Calculated properties

| crystal | space group | method | remark | energy of mixing from PuRh3 and TaRh3 in the Pm-3m structure [meV/atom] |
|---|---|---|---|---|
| Rh9TaPu2 | P-3m1, trigonal | MS-PBEl | doubtful: it includes the strain energy of another functional's geometry | 16.90 |